{"compound": "Mo2SSe3", "space_group": "Pmm2", "system": "neutral Mo vacancy (site 4 of 4), 48-atom cell", "method": "r2SCAN+rVV10", "average outward displacement of the defect's nearest neighbors [Å]": -0.082, "maximum host-atom displacement Δr_max [Å]": 0.111}